Computed values

PBEsol gives Mo in place of Ru at the RuAl(110) / 3C-SiC(111) (Si-terminated) coincidence interface (one solute per 1.64 nm² of interface, lattice-matched at 13:20 surface cells with a 16.1° twist, mismatch strain of 0.8% and -1.3% taken up by SiC) (remark: not checked against measurements; an idealized interface, with no sites tried inside the SiC) a solute segregation energy to the energetically preferred site from a substitutional site in bulk RuAl (negative if bound) of -0.64 eV. r2SCAN+rVV10 with HSE06 band edges + a hydrogenic model with r2SCAN's band mass gives a S-on-Sb substitution (SSb) in GaAlSb₂ [#115] (ordered phase of the alloy) (remark: spin-orbit coupling matters here, and is left out; this method missed its lab check) a trap level E_t − E_v (+/0) of 1.08 eV and a trap depth E_c − E_t (+/0) of 0.01 eV. HSE06 ΔSCF on r2SCAN geometries gives an O atom (of a hydroxyl; neighbours In at 2.16 Å (which has 6 O), In at 2.27 Å (6 O), In at 2.32 Å (6 O); H at 0.991 Å; 0.99 Å from the defect) at interstitial H (charge -1; as a hydroxyl; nearest metals In at 2.5 Å, In at 2.7 Å, In at 2.7 Å, In at 2.7 Å and In at 2.8 Å) in indium gallium oxide (amorphous, 2 In per 1 Ga) (remark: a learned potential made the glass; metals trap two of the electrons, and in HSE06 such forms are almost never as stable as charge +1; includes a lasting rearrangement of the glass; without the cell's charged background, about 0.2 eV higher per unit of positive charge) a ΔE_B(O 1s) with respect to the pristine-film O average of 1.24 eV. r2SCAN predicts that an O atom (bonded to 4 In; 3.15 Å from the defect) at an O vacancy holding two H (charge +2; as one H on metal and a hydroxyl; the missing O was bonded to 1 In and 2 Zn; nearest metals Zn at 1.7 Å, In at 2.1 Å, Zn at 2.5 Å, In at 3.4 Å and In at 3.5 Å) in indium zinc oxide (amorphous, 2 In per 1 Zn) (remark: such values missed their lab check; a learned potential made the glass) has a NQCC C_Q for ¹⁷O of -2.54 MHz and an asymmetry parameter η of the electric field gradient tensor of 0.68.